Computed values

triclinic O8TaTi2V (P1)
functional: GGA-PBEsol
remark: doubtful: it includes the strain energy of another functional's geometry
energy of mixing from TiVO4 and TiTaO4 in the Pc structure: -35.70 meV/atom